First-principles data

With a learned potential, on a structure that it relaxed and DFT didn't, we obtain for Er11Co4Al9 [Cmmm] (partner: Cu(001), face: (0 1 0)) a work of adhesion to Cu(001) by a learned potential, on a structure that it relaxed and DFT didn't of 0.99 J/m².